{"formula": "wurtzite GaN", "sg": "P63mc", "case": "Al on Ga's site next to Mn on Ga's site, charge -1, spin 5/2, about C1 symmetry, nucleus: Ga with 4 N at 1.90 to 1.96 Å, 3.2 Å from the atom with the most spin", "xc": "HSE06", "⁶⁹Ga quadrupolar coupling constant C_Q [MHz]": -12.9, "EFG asymmetry parameter η": 0.23, "atomic spin population (Voronoi partitioning) [electrons]": 0.009, "PAW-sphere s spin population of the atom [electrons]": 0.002, "spin-up minus spin-down p occupation in the atom's PAW sphere [electrons]": 0.003, "atomic d spin population ρ_d (PAW sphere) [electrons]": 0.003}